Q: What does optB88-vdW give for VBr3 in R-3?
A: The sliding energy barrier is 1.23 meV/Å^2 and the energy barrier for interlayer sliding at the more resistant gap if two exist is 1.23 meV/Å^2.

Task: estimate the optB86b-vdW result for BiInSe3 in R3m.
Answer: sliding energy barrier 2.20 meV/Å^2 and energy barrier for interlayer sliding at the more resistant gap if two exist 2.20 meV/Å^2

Task: estimate the r2SCAN+D4 result for AsO2 in Pnma.
Answer: sliding energy barrier 52.47 meV/Å^2 and energy barrier for interlayer sliding at the more resistant gap if two exist 52.47 meV/Å^2

Task: estimate the r2SCAN+D4 result for LaHBr in R-3m.
Answer: sliding energy barrier 0.91 meV/Å^2 and energy barrier for interlayer sliding at the more resistant gap if two exist 0.91 meV/Å^2